Simulation summary

Q: What does GGA-PBE give for orthorhombic AsNbTe₄ (space group Cmmm) (at 0.5 GPa)?
A: The lattice constant a is 9.670 Å, the lattice parameter b is 9.766 Å, the unit-cell parameter c is 3.933 Å, the volumetric mass density is 6.064 g cm⁻³, the mean nearest-neighbour (NN) spacing is 2.790 Å and the mean Nb-site bond distance (CN = 6) is 2.778 Å.

Task: estimate the GGA-PBE result for monoclinic Co₃Cu (space group C2/m).
Answer: lattice constant a 8.373 Å, lattice parameter b 2.502 Å, unit-cell parameter c 4.355 Å, volumetric mass density 8.892 g cm⁻³, mean nearest-neighbour (NN) spacing 2.477 Å and angle β between the conventional lattice vectors a and c 100.3 deg

Q: What does r2SCAN+D3(BJ) give for orthorhombic ScHO₂ (space group Cmc2₁) (at 2 GPa)?
A: The lattice constant a is 3.231 Å, the lattice parameter b is 12.57 Å, the unit-cell parameter c is 4.027 Å, the volumetric mass density is 3.166 g cm⁻³, the mean nearest-neighbour (NN) spacing is 1.535 Å and the d_min(Sc–first shell) is 2.068 Å.
In experiments on ScHO2 (orthorhombic, Cmcm) at ambient pressure, the density is 3020 kg/m³.

Task: estimate the GGA-PBEsol result for Co3O4 (space group Fd-3m).
Answer: lattice constant a 7.981 Å, volumetric mass density 6.292 g cm⁻³ and mean nearest-neighbour (NN) spacing 1.899 Å
Experimentally, it has a = 8.083 Å (spinel) and a density of 6.1 g/cm³ (spinel).

Task: estimate the GGA-PBE result for rhombohedral ordered Cd₀.₅Zn₀.₅O (space group R3m) (+2% biaxial strain in the (0001) plane).
Answer: lattice constant a 3.496 Å, unit-cell parameter c 16.94 Å, volumetric mass density 5.827 g cm⁻³, mean nearest-neighbour (NN) spacing 2.060 Å, d_min(Cd–first shell) 2.200 Å and maximum distance from Cd to its first-shell neighbors 2.237 Å

Task: estimate the GGA-PBEsol result for rhombohedral ordered Sn₀.₃Si₀.₇ (space group R3m) (+0.75% biaxial strain in the (0001) plane).
Answer: lattice constant a 4.107 Å, unit-cell parameter c 49.95 Å, volumetric mass density 3.773 g cm⁻³, mean nearest-neighbour (NN) spacing 2.463 Å, d_min(Sn–first shell) 2.549 Å and maximum distance from Sn to its first-shell neighbors 2.601 Å

Task: estimate the GGA-PBE result for rhombohedral Zr₃Si₃N₈ (space group R3).
Answer: lattice constant a 9.298 Å, unit-cell parameter c 6.746 Å, volumetric mass density 4.635 g cm⁻³, mean nearest-neighbour (NN) spacing 1.814 Å, d_min(Si–first shell) 1.714 Å and maximum distance from Si to its first-shell neighbors 1.833 Å

Q: What does GGA-PBEsol give for orthorhombic Hf₂ZrNbO₈ (space group Pmm2) (+1% uniaxial strain along [100])?
A: The lattice constant a is 3.591 Å, the lattice parameter b is 3.536 Å, the unit-cell parameter c is 10.18 Å, the volumetric mass density is 8.592 g cm⁻³, the mean nearest-neighbour (NN) spacing is 2.057 Å and the d_min(Zr–first shell) is 2.067 Å.